Computed values

| Formula | Symmetry | System | Method | Remark | Result |
|---|---|---|---|---|---|
| (1 1 1) fluorite-type cobalt disilicide surface | - | 12.3 Å thick film | DFT (PBE) | doubtful: it includes the strain energy of another functional's geometry | surface energy γ 1.51 J m-2 |
| rubidium selenide Rb2Se3 | Cmc21, #36 | (1 1 0) facet, 12.5 Å thick film | PBE+D3 | - | valence band maximum below the vacuum level 3.61 eV |